1. Ba$_{2}$AlNbO$_{6}$ (barium aluminum niobate) (P6$_{3}$mc): r2SCAN meta-GGA modulus of rigidity (G) 80 GPa, Young modulus 198 GPa